Task: estimate the HSE result for Nb on Hf's site next to interstitial N in monoclinic HfO2 (P21/c) (charge -1, spin 1/2, about C1 symmetry, nucleus: Hf with 7 O at 2.03 to 2.27 Å, 3.95 Å from the atom with the most spin) (remark: hardly checked against measurements for such a metal; this charge is never the stable one; the isotropic part lacks core polarization).
Answer: ¹⁷⁷Hf Fermi contact hyperfine interaction 5.71 MHz and ¹⁷⁷Hf dipolar HFC A$_{dip}$ (A∥ = A$_{iso}$ + 2A_dip) 0.24 MHz